Simulation summary

InAl2GaO6 (R3)
functional: PBE+D3(BJ)
effective mass of electrons: 0.30 m0

β-HgS, (110) facet, slab thickness = 18.7 Å
functional: Stillinger-Weber (force field)
surface energy σ: 0.7 J/m2